MACE-MPA-0 (machine-learned potential) predicts that Al2O3 in R-3 has a ΔE (vs. Pna21 phase) of 46.77 meV atom⁻¹.
PBE+D4 predicts that rhombohedral magnesium silicon nitride in R-3m has a ΔE (vs. Pna21 phase) of 244.8 meV atom⁻¹.
SevenNet-0 (machine-learned potential) gives fluorite-type silica a ΔE (vs. Pna21 phase) of 1224 meV atom⁻¹.
PBE gives monoclinic zinc germanium nitride in P21/c (remark: doubtful: it includes the strain energy of another functional's geometry) a ΔE (vs. Pna21 phase) of 69.32 meV atom⁻¹.
r2SCAN predicts that alpha-NaFeO2-type lithium indium diselenide in R-3m has a ΔE (vs. Pna21 phase) of 64.55 meV atom⁻¹.
r2SCAN+rVV10 predicts that rhombohedral scandium oxide in R-3 has a ΔE (vs. Pna21 phase) of 1.09 meV atom⁻¹.